Calculated properties

According to DFT-r2SCAN, SrMg$_2$Sb$_2$ (space group P$\bar{3}$m1) has a density of 4.15 g/cm3, a signed distance to the hull of all other phases (positive above) of -119 meV/atom and a cohesive energy E$_c$ of 3.00 eV atom⁻¹. Experiment gives it a density of 4.2 g/cm³ (Al2CaSi2 type, X-ray density). According to DFT-r2SCAN, K$_2$Ag (space group I4/mcm) has a density of 2.54 g/cm3, a signed distance to the hull of all other phases (positive above) of 112 meV/atom, a cohesive energy E$_c$ of 1.41 eV atom⁻¹ and a Fermi-level density of states of 0.42 per eV per atom. At the r2SCAN+rVV10 level, half-Heusler HfRhBi shows a density of 12.69 g/cm3, a signed distance to the hull of all other phases (positive above) of -112 meV/atom and a cohesive energy E$_c$ of 5.76 eV atom⁻¹. At the r2SCAN+rVV10 level, CdBe$_2$Te$_3$ (space group Cc) shows a density of 5.50 g/cm3, a signed distance to the hull of all other phases (positive above) of 24 meV/atom and a cohesive energy E$_c$ of 3.23 eV atom⁻¹. According to DFT-r2SCAN, Ti2V2O9 (space group C2/c) has a density of 4.21 g/cm3, a signed distance to the hull of all other phases (positive above) of 46 meV/atom and a cohesive energy E$_c$ of 6.24 eV atom⁻¹. According to r2SCAN+rVV10, LaIrC$_2$ (space group P4$_1$) has a density of 9.77 g/cm3, a cohesive energy E$_c$ of 7.23 eV atom⁻¹ and a Fermi-level density of states of 0.156 per eV per atom. At the r2SCAN+rVV10 level, Be$_6$As$_2$Se$_3$ (space group I$\bar{4}$m2) shows a density of 4.17 g/cm3, a signed distance to the hull of all other phases (positive above) of 12 meV/atom and a cohesive energy E$_c$ of 4.00 eV atom⁻¹. According to DFT-r2SCAN, Li$_2$MgCdP$_2$ (space group P$\bar{4}$m2) has a density of 3.21 g/cm3, a signed distance to the hull of all other phases (positive above) of 1 meV/atom and a cohesive energy E$_c$ of 2.85 eV atom⁻¹. At the r2SCAN+rVV10 level, bismuthinite (bismuth(III) sulfide) (space group Pnma) shows a density of 6.81 g/cm3, a signed distance to the hull of all other phases (positive above) of -83 meV/atom and a cohesive energy E$_c$ of 3.32 eV atom⁻¹. When it is measured, the density is 6.78 g/cm³ (orthorhombic, 298 K) and the cohesive energy is 1393.7 kJ/mol (298 K, enthalpy of atomisation at 298.15 K). According to r2SCAN+U, Cu$_3$Ta$_7$O$_{19}$ (space group C2) has a density of 8.48 g/cm3 and a signed distance to the hull of all other phases (positive above) of 17 meV/atom. At the DFT (LDA) level, MgCoB$_4$ (space group Cmmm) shows a density of 4.32 g/cm3, a signed distance to the hull of all other phases (positive above) of 18 meV/atom and a Fermi-level density of states of 0.15 per eV per atom. At the DFT-r2SCAN level, Sr2Rh (space group I4/m) shows a density of 4.85 g/cm3, a signed distance to the hull of all other phases (positive above) of 55 meV/atom, a cohesive energy E$_c$ of 3.16 eV atom⁻¹ and a Fermi-level density of states of 0.65 per eV per atom.